Simulation summary

With r²SCAN+rVV10, we obtain for orthorhombic MnS₂ (Pmn2₁) a closest Mn–S contact distance of 2.33 Å. With r²SCAN+rVV10, we obtain for Cs4LaU3Se8 (R-3m) a closest U–Se contact distance of 2.97 Å, a closest La–Se contact distance of 3.02 Å and a closest Cs–Se contact distance of 3.57 Å. Calculations on tetragonal Rh₃Fe (I4/mmm) with DFT (r2SCAN) yield a closest Fe–Rh contact distance of 2.67 Å and a distance between nearest rhodium atoms of 2.67 Å. With DFT (r2SCAN), we obtain for BaIrPdAs2 (I-4m2) a closest Ir–As contact distance of 2.48 Å, a closest Pd–As contact distance of 2.48 Å and a closest Ba–As contact distance of 3.48 Å. With r²SCAN+U, we obtain for trigonal CrCaLiF₆ (P312) a closest Cr–F contact distance of 1.91 Å, a closest Li–F contact distance of 2.01 Å and a closest Ca–F contact distance of 2.27 Å. Calculations on Ca2Pd6Te (C2/m) with DFT (r2SCAN) yield a closest Pd–Te contact distance of 2.58 Å and a closest Ca–Pd contact distance of 2.98 Å. With r²SCAN+rVV10, we obtain for orthorhombic Sn₃Te₂S (Immm) a closest Sn–S contact distance of 2.91 Å and a closest Sn–Te contact distance of 3.11 Å. With DFT (r2SCAN), we obtain for tetragonal InCuTiMg (P4mm) a closest Ti–Cu contact distance of 2.64 Å, a closest Mg–Cu contact distance of 2.70 Å and a closest Ti–In contact distance of 3.03 Å. Calculations on SrAg(CO3)2 (C2/c) with DFT (r2SCAN) yield a closest C–O contact distance of 1.27 Å, a closest Ag–O contact distance of 2.15 Å and a closest Sr–O contact distance of 2.43 Å. Calculations on triclinic NpMnPbO₅ (P1̄) with r²SCAN+U yield a closest Np–O contact distance of 1.95 Å, a closest Mn–O contact distance of 2.02 Å and a closest Pb–O contact distance of 2.34 Å. Calculations on triclinic C₁₀H₁₀F₆O (P1̄) with r²SCAN+rVV10 yield a closest C–H contact distance of 1.08 Å, a closest C–O contact distance of 1.21 Å, a distance between nearest carbon atoms of 1.32 Å and a closest C–F contact distance of 1.35 Å. With DFT (r2SCAN), we obtain for Rb2TlPbF6 (C2) a closest Tl–F contact distance of 2.39 Å, a closest Pb–F contact distance of 2.40 Å and a closest Rb–F contact distance of 2.81 Å. With r²SCAN+rVV10, we obtain for C8H7IO2Ru (P-1) a closest H–C contact distance of 1.08 Å, a closest C–O contact distance of 1.15 Å, a distance between nearest carbon atoms of 1.42 Å, a closest Ru–C contact distance of 1.86 Å and a closest Ru–I contact distance of 2.73 Å. With DFT (r2SCAN), we obtain for tetragonal RhCrSrP₂ (I4̄m2) a closest Cr–P contact distance of 2.35 Å, a closest Rh–P contact distance of 2.35 Å and a closest Sr–P contact distance of 3.27 Å. Calculations on triclinic C₁₁H₁₂Cl₂ (P1̄) with r²SCAN+rVV10 yield a closest C–H contact distance of 1.08 Å, a distance between nearest carbon atoms of 1.39 Å and a closest C–Cl contact distance of 1.76 Å. Calculations on monoclinic MnLi₂Cl₆ (P2₁/c) with r²SCAN+U yield a closest Mn–Cl contact distance of 2.28 Å and a closest Li–Cl contact distance of 2.45 Å. Calculations on selenate jarosite KFe₃Se₂O₁₄H₆ with r²SCAN+U yield a closest H–O contact distance of 0.97 Å, a closest Se–O contact distance of 1.63 Å, a closest Fe–O contact distance of 1.99 Å and a closest K–O contact distance of 2.89 Å. With DFT (r2SCAN), we obtain for cubic Rh₇Ge (Fm3̄m) a closest Rh–Ge contact distance of 2.69 Å and a distance between nearest rhodium atoms of 2.69 Å. Calculations on monoclinic Sc₂S₃ (C2/c) with DFT (r2SCAN) yield a closest Sc–S contact distance of 2.53 Å. With DFT (r2SCAN), we obtain for monoclinic OsSr₂Na₃O₆ (C2/m) a closest Os–O contact distance of 2.00 Å, a closest Na–O contact distance of 2.31 Å and a closest Sr–O contact distance of 2.46 Å. Calculations on monoclinic Sc₂SmNa₃Te₆ (C2/m) with r²SCAN+rVV10 yield a closest Sc–Te contact distance of 2.95 Å, a closest Sm–Te contact distance of 3.10 Å and a closest Na–Te contact distance of 3.11 Å. Calculations on D023 ZnCu₃ (I4/mmm) with DFT (r2SCAN) yield a distance between nearest copper atoms of 2.55 Å and a closest Cu–Zn contact distance of 2.55 Å. With DFT (r2SCAN), we obtain for rhombohedral HfCr₂MnS₆ (R3) a closest Cr–S contact distance of 2.41 Å, a closest Mn–S contact distance of 2.48 Å and a closest Hf–S contact distance of 2.50 Å. Calculations on trigonal MoNbTi (P3m1) with DFT (r2SCAN) yield a closest Nb–Mo contact distance of 2.72 Å and a closest Ti–Mo contact distance of 2.76 Å. Calculations on orthorhombic MnSc₂Si (Amm2) with DFT (r2SCAN) yield a closest Mn–Si contact distance of 2.51 Å, a closest Sc–Si contact distance of 2.82 Å and a closest Sc–Mn contact distance of 2.83 Å. Calculations on cubic SnSrB₁₂ (Fm3̄m) with DFT (r2SCAN) yield a distance between nearest boron atoms of 1.70 Å, a closest Sn–B contact distance of 3.08 Å and a closest Sr–B contact distance of 3.08 Å. Calculations on tetragonal Zr₅Ge₂Sb (I4/mcm) with DFT (r2SCAN) yield a closest Zr–Ge contact distance of 2.77 Å and a closest Zr–Sb contact distance of 3.00 Å. Calculations on triclinic ZnHgNa₂F₈ (P1̄) with DFT (r2SCAN) yield a closest Zn–F contact distance of 1.84 Å, a closest Hg–F contact distance of 2.03 Å and a closest Na–F contact distance of 2.25 Å. With DFT (r2SCAN), we obtain for hexagonal SnNb₄C₂Sb (P6̄m2) a closest Nb–C contact distance of 2.21 Å, a closest Nb–Sb contact distance of 2.91 Å and a closest Nb–Sn contact distance of 2.98 Å. With DFT (r2SCAN), we obtain for MgIn5 (P-6m2) a closest Mg–In contact distance of 3.12 Å and a distance between nearest indium atoms of 3.29 Å. With DFT (r2SCAN), we obtain for cubic TaSBr (F4̄3m) a closest Ta–S contact distance of 2.40 Å and a closest Ta–Br contact distance of 2.82 Å. Calculations on orthorhombic IrNi₂Sr (Pmmn) with DFT (r2SCAN) yield a closest Ni–Ir contact distance of 2.38 Å and a closest Sr–Ni contact distance of 2.93 Å.